DFT results

* Pd$_{4}$Se [#114]: PET-OMat-S (machine-learned potential) lowest optical phonon frequency at Γ (imaginary shown as negative) 60.29 cm⁻¹
* SrMgAg$_{2}$Zn$_{2}$ [#164]: r²SCAN+rVV10 D(E) averaged from about 0.2 eV below to about 0.2 eV above E$_{F}$ 0.393 states/eV per atom